Computed values

Mg$_3$Pt$_5$B (21$\bar{3}$0) (No. 193)
functional: r²SCAN
remark: perhaps lowered by a distortion
surface energy: 1.14 J/m2

Ni2Al4Se (R-3m), (0001) surface
functional: r²SCAN
surface energy: 0.04 J/m2

Y$_2$CuO$_4$ (100) (No. 64)
functional: r²SCAN+U+rVV10
surface energy: 1.68 J/m2

Ba$_3$ScRuSbO$_4$ (001) (No. 129)
functional: r²SCAN+rVV10
surface energy: 0.60 J/m2

CaZn$_3$As$_3$ (0001) (No. 194)
functional: r²SCAN
surface energy: 0.33 J/m2

Ti2VW (Fm-3m), (210) surface
functional: r²SCAN+rVV10
surface energy: 2.66 J/m2

V$_3$WRe$_4$OsAl (101) (No. 139)
functional: r²SCAN
surface energy: 3.41 J/m2

HfTaB$_3$ (101) (No. 63)
functional: r²SCAN
surface energy: 3.19 J/m2